Computed values

rVV10 gives HfPt4S4Se6 (Cm) an incompressibility of 43 GPa.

GGA-PBEsol gives orthorhombic Sc3CuO (Cmcm, no. 63) an incompressibility of 109 GPa.

PET-OMat-S (machine-learned potential) predicts that cubic RhNiGe (F-43m, no. 216) has an incompressibility of 164 GPa.

EAM (force field) gives monoclinic Co4NiPt4Cu (Cm, no. 8) an incompressibility of 198 GPa.